Computed values

Ni adatom at a close-packed Rh(100) step
functional: transition-state theory on r2SCAN+rVV10 with PBEsol's prefactor
remark: this method missed its lab check on barriers; the program warned about an electronic state; the slab's magnetism may be an artefact; the prefactor is assumed, and may be tenfold off
push-out rate per path for descending the step at 25 °C: 7.2e-07 s⁻¹
push-out rate per path for descending the step at 100 °C: 0.0041 s⁻¹
push-out rate per path for descending the step at 250 °C: 77 s⁻¹
push-out rate per path for descending the step at 400 °C: 18000 s⁻¹

a single Sn adatom at an A step (with a square microfacet) of Re(0001)
functional: transition-state theory on RPBE with r2SCAN+rVV10's prefactor
remark: the same calculation in r2SCAN+rVV10 missed its lab check on barriers; the prefactor is assumed, and may be tenfold off
push-out rate per path for descending the step at 25 °C: 80 s⁻¹
push-out rate per path for descending the step at 100 °C: 8700 s⁻¹
push-out rate per path for descending the step at 250 °C: 1.8e+06 s⁻¹
push-out rate per path for descending the step at 400 °C: 3.5e+07 s⁻¹

Sn adatom at a close-packed Cu(100) step
functional: transition-state theory on RPBE with r2SCAN+rVV10's prefactor
remark: the same calculation in r2SCAN+rVV10 missed its lab check on barriers; the prefactor is assumed, and may be tenfold off
push-out rate per path for descending the step at 25 °C: 870000 s⁻¹
push-out rate per path for descending the step at 100 °C: 1.7e+07 s⁻¹
push-out rate per path for descending the step at 250 °C: 5e+08 s⁻¹
push-out rate per path for descending the step at 400 °C: 3.3e+09 s⁻¹

isolated Sn adatom at the B-type step (triangular microfacet) on Au(111)
functional: transition-state theory on r2SCAN+rVV10
remark: this method missed its lab check on barriers; the prefactor is assumed, and may be tenfold off
push-out rate per path for descending the step at 25 °C: 7.8e+10 s⁻¹

isolated Co adatom at the B-type step (triangular microfacet) on Ag(111)
functional: transition-state theory on RPBE with r2SCAN+rVV10's prefactor
remark: the same calculation in r2SCAN+rVV10 missed its lab check on barriers; the prefactor is assumed, and may be tenfold off; only a scale, as the barrier is under 3 kT
push-out rate per path for descending the step at 25 °C: 1.6e+11 s⁻¹
push-out rate per path for descending the step at 100 °C: 2.7e+11 s⁻¹
push-out rate per path for descending the step at 250 °C: 4.9e+11 s⁻¹
push-out rate per path for descending the step at 400 °C: 6.8e+11 s⁻¹

single Ag adatom at an A step (with a square microfacet) of Al(111)
functional: transition-state theory on r2SCAN+rVV10
remark: this method missed its lab check on barriers; the prefactor is assumed, and may be tenfold off; only a scale, as the barrier is under 3 kT
push-out rate per path for descending the step at 25 °C: 2.7e+11 s⁻¹
push-out rate per path for descending the step at 100 °C: 3.8e+11 s⁻¹
push-out rate per path for descending the step at 250 °C: 5.5e+11 s⁻¹
push-out rate per path for descending the step at 400 °C: 6.7e+11 s⁻¹

a single Bi adatom at an A step (with a square microfacet) of Ti(0001)
functional: transition-state theory on PBEsol
remark: the same calculation in r2SCAN+rVV10 missed its lab check on barriers; the prefactor is assumed, and may be tenfold off
push-out rate per path for descending the step at 25 °C: 3.7e+10 s⁻¹

a single Zr adatom at an A step (with a square microfacet) of Pd(111)
functional: transition-state theory on PBEsol
remark: the same calculation in r2SCAN+rVV10 missed its lab check on barriers; the adatom is metastable, as it's lower once it enters or rearranges the surface; the prefactor is assumed, and may be tenfold off
push-out rate per path for descending the step at 25 °C: 1.6e+08 s⁻¹
push-out rate per path for descending the step at 100 °C: 1.2e+09 s⁻¹
push-out rate per path for descending the step at 250 °C: 1.1e+10 s⁻¹
push-out rate per path for descending the step at 400 °C: 3.9e+10 s⁻¹